According to PET-MAD-S 1.6 (machine-learned potential), ordered In0.75Ga0.25Sb in P-43m has a formation energy of -0.23 eV per atom.
According to SOGGA, TiVN in P4/nmm has a formation energy of -1.35 eV per atom.
According to DFT (r2SCAN), KCO3 in R-3c has a formation energy of -1.44 eV per atom.
At the PBEsol+SOC level, TaHfCN in R3m (remark: doubtful: it includes the strain energy of another functional's geometry) shows a formation energy of -1.24 eV per atom.
According to PET-OMat-S (machine-learned potential), BaAlGaSe4 in Ama2 has a formation energy of -1.20 eV per atom.
According to RPA@PBEsol, TiN in P6_3/mmc (remark: doubtful: it includes the strain energy of another functional's geometry) has a formation energy of -1.56 eV per atom. As measured, TiN (face-centred cubic, Fm-3m) has a formation enthalpy of -80.5 kcal/mol, or -1.75 eV/atom.
At the PET-OMat-S (machine-learned potential) level, Ta5W in Cmmm shows a formation energy of -0.03 eV per atom.
At the AM05 level, KRhS2 in R-3m shows a formation energy of -0.74 eV per atom.
According to DFT (LDA), CaIn2O4 in P2_1/m has a formation energy of -2.15 eV per atom.
At the PET-OMAD-S (machine-learned potential) level, ScNb2B6 in P6/mmm shows a formation energy of -0.90 eV per atom.
At the DFT-PBEsol level, In2AlGaSe4 in I-42m shows a formation energy of -0.58 eV per atom.
According to hybrid DFT (HSE06), MgScPdNi in F-43m has a formation energy of -0.64 eV per atom.